{"formula": "interstitial hydrogen near the interface between amorphous Al2O3 and bixbyite In2O3(001)", "case": "2.6 Å into the bixbyite In2O3 from interface 2, bonded to 1 O at charge +1, bonded to 1 Al + 1 In at charge -1", "xc": "TASK", "remark": "one site in one model; a metastable level in HSE06; not converged with the cell's size; its depth differs with its charge; the same calculation in HSE06 missed its lab check", "ε(0/-1) relative to the valence band maximum of bixbyite In2O3 [eV]": 0.60}